DFT results

Calculations on the (100) facet of F12 Li1 Mg4 Rh1 (I4₁md, tetragonal) with DFT-r2SCAN yield an ionization potential of 6.67 eV.
Calculations on Cu1 Ni8 P1 Si12 Zn2 (F4̄3m, cubic) with DFT-PBEsol yield a bulk modulus of 161 GPa.
Calculations on the (100) facet of Al4 Au8 Ca1 (I4/mmm, tetragonal) with DFT-r2SCAN yield a surface energy of 0.86 J/m2.
With DFT-r2SCAN, we obtain for the (0001) facet of N12 Pt2 Ti13 (P3̄m1, trigonal) a surface energy of 1.15 J/m2.
Calculations on the (0001) facet of Cr1 Ir4 Rh2 (P3̄1m, trigonal) (slab: large) with DFT-r2SCAN yield an adsorption energy of H by r2SCAN of -0.56 eV, an adsorption energy of O by r2SCAN of 0.24 eV and an adsorption energy of H less that of O by r2SCAN of -0.80 eV.
With DFT-HSE06, we obtain for B2 Mg1 O24 Si10 (Cm, monoclinic) a computed band gap of 6.83 eV.
Calculations on the (101̄0) facet of Rh6 Ru1 Te8 (P3̄m1, trigonal) with DFT-r2SCAN (remark: on the second side of (10−10), with the saddle 0.11 eV below the gas) yield a barrier to splitting gaseous H2 in r2SCAN of 0 eV.
With r²SCAN+rVV10, we obtain for Sc1 Te2 (P3̄m1, trigonal) a density of 5.50 g/cm³, a cohesive energy of 4.12 eV/atom and a states at Fermi level of 0.599 per eV per atom.